DFT results

Q: What does HSE06 on r²SCAN geometries give for an O atom (bonded to 2 In and 1 Ga at 1.86 to 2.19 Å) in InGaZnO4 (amorphous) (defect-free, quenched sample 7) (remark: such values missed their lab check; a learned potential made the glass)?
A: The C_Q (e²qQ/h) of ¹⁷O is 4.96 MHz.